Within rev-vdW-DF2, the band of the antisymmetric N-H stretch of weakly hydrogen-bonded NH2 bonded to Si (one mode per cell) at the reacting site after the step N-H* + N-HfCl3* → (N)2HfCl2* + HCl (earlier: HfCl4 binds at N-H and loses Cl as HCl) on β-Si₃N₄(0001) with NH₂ and NH coverages of 6.0 and 6.0 nm⁻² (A_cell = 1.5 nm²) (remark: such values missed their lab check in r2SCAN+rVV10; the product may have lower forms) is found to have an ω_harm of 3532 cm^-1.

The band of the Si-O stretch of OH bonded to Si (the lower in wavenumber of 2 such; 2 modes per cell) at the reacting site after the step O-SiMe3* + Sn(NMe2)4 → O-Sn(NMe2)3* + SiMe3(NMe2) (earlier: SiMe3(NMe2) binds at O-H and loses NMe2 as HNMe2) on α-cristobalite SiO₂(101) surface with 4.9 single silanol groups per nm² (A_cell = 1.6 nm²) was studied in DFT-PBEsol (remark: such values missed their lab check in r2SCAN+rVV10; the product may have lower forms), where its intensity-weighted ⟨ν̃_harm⟩ equals 897 cm^-1.

The band of the skeletal bend at O bonded to Al, C and two Mo (mixed with the rock of CH3 bonded to C; one mode per cell) at the reacting site after the step AlMe2(OiPr) → AlMe(OiPr)* + Me* on Mo(110) with no preadsorbed species (A_cell = 1.1 nm²) was studied in DFT-PBEsol (remark: such values missed their lab check in r2SCAN+rVV10; the product may have lower forms), where its ω_harm equals 528 cm^-1.

A substitutional Sr impurity at the Zr site next to a substitutional C impurity at the O site in monoclinic zirconium(IV) oxide (space group No. 14) (charge +2, at a 3-fold site of O, C1 symmetry, local vibrational mode: the 2nd highest of 3, an asymmetric O-C-O stretch) was studied in HSE06 at r²SCAN's lattice (remark: its lab check passed, but had no case like this; the structure may be metastable in r2SCAN), where its harmonic vibrational wavenumber equals 1267 cm^-1.

A Ga monovacancy next to a substitutional Al impurity at the Ga site in gallium mononitride (charge -2, C1 symmetry, local vibrational mode: the 2nd highest of 5 found about its light atoms, mostly of atoms other than the defect's Al) was studied in DFT-r2SCAN (remark: may lie within the host's longitudinal optical band), where its harmonic vibrational wavenumber equals 754 cm^-1.

The band of the Ge-B stretch of BH2 bonded to Ge and Si (mixed with the Si-B stretch of BH2 bonded to Ge and Si; one mode per cell) at the reacting site after the step B2H6(g) → BH3* + BH3(g) (at the two atoms of one dimer (bare Si and bare Ge)) on otherwise H-passivated Si(001)-(2×1) surface (A_cell = 2.4 nm²) was studied in r²SCAN+rVV10 (remark: the product may have lower forms), where its ω_harm equals 507 cm^-1 and its harmonic freq. (deuterated, H → D) equals 476 cm^-1.

Within r²SCAN+rVV10, the band of the antisymmetric C-H stretch of CH3 bonded to N (the 2nd highest in wavenumber of 3 such; 3 modes per cell) at the reacting site after the step Si-H* + Hf(NMe2)4 → Si-Hf(NMe2)3* + HNMe2 on 4H-SiC(0001) with each surface Si atom singly terminated by hydrogen (A_cell = 1.0 nm²) (remark: the product may have lower forms) is found to have an intensity-weighted ⟨ν̃_harm⟩ of 3070 cm^-1, a Morse estimate of the anharmonic vibrational wave number of 2935 cm^-1 and a harmonic freq. (deuterated, H → D) of 2271 cm^-1.

Within PBEsol at r²SCAN's lattice, a substitutional Si impurity at the In site next to a substitutional N impurity at the P site in indium monophosphide (charge +1, C3v symmetry, local vibrational mode: the highest of 6, mainly a stretch of Si-N) is found to have an ω_harm (64-site cell, 1 k-point) of 615 cm^-1.

Within r²SCAN+rVV10, the band of the bend of OH bonded to Ga (mixed with the rock of CH3 bonded to Si; one mode per cell) at the reacting site after the step O-H* + SiMe3(NMe2) → O-SiMe3* + HNMe2 on a-InGaZnO₄ (6.9 OH/nm²) (A_cell = 1.2 nm²) (remark: such values missed their lab check in r2SCAN+rVV10; one small patch, and a learned potential made the glass; the product may have lower forms) is found to have an ω_harm of 843 cm^-1.

The band of the O-H stretch of hydrogen-bonded OH bonded to two Hf (the lower in wavenumber of 2 such; one mode per cell) at the reacting site after the step O-H* + MoOCl4 → O-MoOCl3* + HCl on hydroxylated m-HfO₂(1̄11) with 2.3 terminal and 2.3 bridging OH groups per nm² (A_cell = 1.3 nm²) was studied in rev-vdW-DF2 (remark: such values missed their lab check in r2SCAN+rVV10; other bonds also changed, which the equation doesn't show; the product may have lower forms), where its ω_harm equals 3229 cm^-1.

Within rev-vdW-DF2, the band of the bend of OH bonded to two Al (the 3rd highest in wavenumber of 3 such; one mode per cell) at the reacting site before the step O-H* + SiPh(OMe)3 → O-SiPh(OMe)2* + MeOH on hydroxylated alpha-Al₂O₃ (0001) carrying 15.3 × 10¹⁴ bridging OH/cm² (A_cell = 1.4 nm²) (remark: such values missed their lab check in r2SCAN+rVV10; less sure, as it couples to atoms that were held) is found to have an ω_harm of 749 cm^-1.

The band of the antisymmetric N-C stretch of CH3 bonded to N (mixed with the skeletal bend at Ga bonded to N and three O; one mode per cell) at the reacting site after the step SiMe3(NMe2) → SiMe3* + NMe2* on clean β-Ga₂O₃(010) surface (A_cell = 1.4 nm²) was studied in r²SCAN+rVV10 (remark: such values missed their lab check in r2SCAN+rVV10; the product may have lower forms), where its ω_harm equals 1032 cm^-1.

Within PBEsol at r²SCAN's lattice, a substitutional S impurity at the O site next to a substitutional Ag impurity at the Zn site in zinc monoxide (charge 0, nearly C3v symmetry, local vibrational mode: the 2nd highest of 3, in a phonon gap) (remark: its lab check passed, but had no case like this) is found to have a harmonic vibrational wavenumber of 339 cm^-1.

The band of the C-H stretch of CH3 bonded to C (the lower in wavenumber of 2 such; one mode per cell) at the reacting site after the step Pt(MeCp)Me3 → Pt(MeCp)Me2* + Me* on bare Ir(111) (1.0 nm² cell) was studied in DFT-PBEsol (remark: such values missed their lab check in r2SCAN+rVV10; other bonds also changed, which the equation doesn't show; the product may have lower forms), where its ω_harm equals 2602 cm^-1.

An As monovacancy next to a substitutional N impurity at the As site in gallium monoarsenide (charge +3, Cs symmetry, local vibrational mode: the 3rd highest of 3) was studied in DFT-r2SCAN, where its harmonic vibrational wavenumber equals 405 cm^-1, its ω_harm (64-site cell, 1 k-point) equals 400 cm^-1 and its harmonic vibrational frequency with the defect's ¹⁴N replaced by ¹⁵N equals 392 cm^-1.

A loss peak (mostly the O-H stretch of weakly hydrogen-bonded OH bonded to three La) in the infrared difference spectrum (after less before, reacting groups only, field normal to the surface, 20 cm-1 line width) of the step O-H* + MoO2Cl2 → O-MoO2Cl* + HCl on hydroxylated (0001) surface of hexagonal La₂O₃ with 10.0 OH groups per square nanometer (A_cell = 1.2 nm²) was studied in r²SCAN+rVV10 (remark: such values missed their lab check in r2SCAN+rVV10; one of several forms of this termination; the product may have lower forms), where its ω_harm equals 3718 cm^-1.